{"formula": "CF3CO on the (111) surface of rhodium precovered with 6.0 oxygen atoms per nm²", "case": "1.01 nm² cell", "xc": "rev-vdW-DF2", "minimum adsorbate–surface O–Rh distance [Å]": 2.08, "minimum adsorbate–surface C–Rh distance [Å]": 2.12, "O–C bond distance in the adsorbate [Å]": 1.28, "d_C–C of the adsorbed species [Å]": 1.56, "maximum C-F bond length within the adsorbate [Å]": 1.35}